## α-gallium(III) nitride, Ga-site Na (NaGa), charge 0, spin 1, about Cs symmetry, nucleus: Ga with 4 N at 1.87 to 1.98 Å, 3.96 Å from the atom with the most spin
DD-PBE0 on HSE06 geometries results
remark: the isotropic part lacks core polarization
isotropic ⁶⁹Ga hyperfine coupling a: -8.63 MHz
axial ⁶⁹Ga hyperfine coupling b (A∥ = a + 2b): 0.12 MHz